We ran r²SCAN on a hydrogen atom occupying a nitrogen lattice site (H(N)) in wurtzite GaN [P6_3mc] (neutral, H relaxed off the site, like an interstitial beside a vacancy) and found that its H off-site displacement Δr is 1.18 Å. When a hydrogen atom occupying a phosphorus lattice site (H(P)) in zinc-blende BP (neutral, H relaxed off the site) is calculated with r²SCAN, the H off-site displacement Δr is 0.91 Å. When a hydrogen atom occupying a phosphorus lattice site (H(P)) in zinc-blende AlP [F-43m] (neutral, H relaxed off the site, like an interstitial beside a vacancy) is calculated with r²SCAN, the H off-site displacement Δr is 1.34 Å. When a hydrogen atom occupying an oxygen lattice site (H(O)) in m-HfO2 (threefold O site, charge -1, H relaxed off the site) is calculated with r²SCAN, the H off-site displacement Δr is 0.50 Å.